DFT results

DFT-PBEsol gives trigonal Li2ZrF6 (remark: doubtful) a hole mass (harmonic mean over directions) of 2.159 m_e.
DFT-PBEsol gives orthorhombic BaLaLi10 [Pmmm, #47] a formation energy of 0.1 eV/atom.
SCAN predicts that orthorhombic IrCu3Al8 [C222, #21] (ε_biax = +1% in the (001) plane) has a density of states within about 0.4 eV of the Fermi level of 0.374 states/eV per atom.
DFT-PBE predicts that FeB-type TiSi [Pnma, #62] (+1.5% [010] uniaxial strain) has a volume of 15 Å³/atom.
PBE+D3(BJ) gives trigonal ordered InTe0.25Se0.25S0.5 [P3m1, #156] a lattice constant a of 4.022 Å, a lattice constant c of 32.81 Å, a density of 5.274 g/cm³ and a mean distance to the nearest neighbour of 2.642 Å.
HSE03 predicts that hexagonal YLaCl6 [P-6, #174] (ε_biax = +3% in the (0001) plane) has a calculated band gap of 5.1 eV.
DFT-PBEsol gives tetragonal MnPtCo6 [P4/mmm, #123] ([001]–[100] shear strain: +1.12%) (remark: not the ground state) a net magnetic moment of 1.5 μB/atom.
HSE06@PBE predicts that hexagonal Cs5SeCl3 [P-62m, #189] has a calculated smallest direct gap of 1.860 eV.
AM05 predicts that A15 V3Ge (+2% [111] uniaxial strain) has a density of states within about 0.2 eV of the Fermi level of 1.503 states/eV per atom.
DFT-r2SCAN gives Sc4InN5 [I4/m] a volume of 12 Å³/atom.
Experiment gives unstrained BaTiO3 (P4mm) a band gap of 3.25 eV. DFT-HSE06 gives rhombohedral BaTiO3 (-2% [0001] uniaxial strain) a calculated band gap of 3.8 eV.
DFT-PBEsol predicts that tetragonal NaAgCl2 [P4/mmm, #123] has a mean electron effective mass of 0.29 m_e.
DFT-PBE gives Ta2NbN3 [P-62c] (remark: doubtful: it includes the strain energy of another functional's geometry) a formation energy of -1.2 eV/atom.
DFT-PBEsol predicts that cubic K3BiO3 [P213, #198] has a calculated smallest direct gap of 3.351 eV.
DFT-PBEsol gives a nanosheet of ordered Zr0.5Ti0.5SSe (uniaxial Δa/a0 = +2%, with a the shortest lattice vector) a lattice constant a of 3.621 Å, a lattice constant b of 6.126 Å, a mean distance to the nearest neighbour of 2.488 Å, a height between the outermost atoms of 3.022 Å, a shortest distance from S to its first shell of neighbours of 2.424 Å and a longest distance from S to its first shell of neighbours of 2.518 Å.
DFT-HSE06 gives orthorhombic MnCdB4H16 [Cmm2, #35] (keeping the MgCdB4H16 lattice) a net magnetic moment of 0.2 μB/atom.
DFT-PBE predicts that TaNbCo6 [P4/mmm] (+2.4% biaxial strain in the (100) plane) has a volume of 12 Å³/atom.
PET-OMat-S (machine-learned potential) predicts that monoclinic ordered Ta0.5Nb0.5Si0.75Ge0.25 [Pm, #6] (ε_biax = -0.75% in the (001) plane) has an energy relative to the unstrained cell of 0.779 meV/atom and a mean in-plane stress, positive in tension of -1.026 GPa.
DFT-PBEsol predicts that GaAlN2 [P4/mmm] (+1.6% biaxial strain in the (001) plane) has a calculated band gap of 1.0 eV.
PET-MAD-S 1.6 (machine-learned potential) predicts that orthorhombic HfO2 [Pca21, #29] (-1.6% [010] uniaxial strain) has an energy relative to the unstrained cell of 3.083 meV/atom and a uniaxial stress, positive in tension of -5.436 GPa.
GW (G0W0@PBE) gives Pb2Bi2Te5 [Cm] (remark: doubtful: the step to a band edge, which was taken from another method's bands, may not hold here) a calculated smallest direct gap of 0.622 eV.
DFT-PBEsol gives a nanosheet of InSe (uniaxial strain of -1.2% in the sheet plane, transverse to the shortest primitive vector) an electron affinity of 4.5 eV.
DFT-PBE predicts that Ni3Ag3Sn2 [Pmm2] (remark: doubtful: it includes the strain energy of another functional's geometry) has a formation energy of 0.1 eV/atom.
DFT-PBE gives tetragonal ordered Li2InSb0.5As0.5 [P4/mmm, #123] (remark: doubtful: it includes the strain energy of another functional's geometry) a formation energy of -0.3 eV/atom.